DFT results

Within PBEsol, the (10$\bar{1}$0) facet of hexagonal CoTe (cobalt(II) telluride) (No. 194) (6.7 Å film) is found to have an average nearest-neighbor distance of 2.517 Å, a vertical distance between the film's topmost and bottommost nuclei of 5.427 Å and a shortest interatomic distance d$_{min}$ of 2.490 Å.
Within PBEsol, rhombohedral Ga$_4$InP$_5$(11$\bar{2}$0) (No. 160) (5.9 Å film) is found to have an average nearest-neighbor distance of 2.356 Å, a vertical distance between the film's topmost and bottommost nuclei of 4.676 Å and a shortest interatomic distance d$_{min}$ of 2.319 Å.
Within PBEsol, hexagonal AuScGe(11$\bar{2}$0) (No. 186) (8.6 Å film) is found to have an average nearest-neighbor distance of 2.605 Å, a vertical distance between the film's topmost and bottommost nuclei of 6.859 Å and a shortest interatomic distance d$_{min}$ of 2.538 Å.
orthorhombic Zn$_4$CdSTe$_4$(1 0 0) (No. 44) (6.5 Å film) was studied in PBE, where its average nearest-neighbor distance equals 2.529 Å, its vertical distance between the film's topmost and bottommost nuclei equals 4.739 Å and its shortest interatomic distance d$_{min}$ equals 2.283 Å.
A (111) surface slab of Rh (rhodium metal) (about 11 Å thick, with Au for the outermost Rh) was studied in PBEsol, where its average nearest-neighbor distance equals 2.654 Å, its thickness excluding van der Waals radii equals 9.115 Å and its minimum distance d$_{min}$ from a substitution site to any atom in the rest of the slab equals 2.874 Å.
Within r2SCAN, the (010) surface of BeCd4Se2Te3 (Cm) (4.3 Å film) is found to have an average nearest-neighbor distance of 2.500 Å, a vertical distance between the film's topmost and bottommost nuclei of 3.336 Å and a shortest interatomic distance d$_{min}$ of 2.154 Å.
A two-dimensional (2D) nanosheet of 1T-tin(IV) selenide (No. 164) (1 layer) was studied in PBE+D3(BJ), where its average nearest-neighbor distance equals 2.726 Å, its thickness excluding van der Waals radii equals 3.204 Å and its unit cell dimension a equals 3.821 Å.
Within PBE, the (11-20) surface of MgInAlO4 (R3m) (6.6 Å film) is found to have an average nearest-neighbor distance of 1.920 Å, a vertical distance between the film's topmost and bottommost nuclei of 5.282 Å and a shortest interatomic distance d$_{min}$ of 1.784 Å.
Within PBEsol, orthorhombic Mo$_2$W$_3$(0 1 0) (No. 69) (8.9 Å film) is found to have an average nearest-neighbor distance of 2.660 Å, a vertical distance between the film's topmost and bottommost nuclei of 6.553 Å and a shortest interatomic distance d$_{min}$ of 2.649 Å.
Within PBEsol, tetragonal Ni$_2$KSe$_2$(1 0 0) (No. 139) (5.8 Å film) is found to have an average nearest-neighbor distance of 2.469 Å, a vertical distance between the film's topmost and bottommost nuclei of 4.357 Å and a shortest interatomic distance d$_{min}$ of 2.211 Å.
tetragonal TiZrN$_2$(1 1 0) (No. 123) (4.4 Å film) was studied in PBE, where its average nearest-neighbor distance equals 2.122 Å, its vertical distance between the film's topmost and bottommost nuclei equals 2.265 Å and its shortest interatomic distance d$_{min}$ equals 2.070 Å.
monoclinic Ga$_3$AlAs$_2$Bi$_2$(0 1 0) (No. 8) (10.8 Å film) was studied in PBE, where its average nearest-neighbor distance equals 2.558 Å, its vertical distance between the film's topmost and bottommost nuclei equals 9.442 Å and its shortest interatomic distance d$_{min}$ equals 2.462 Å.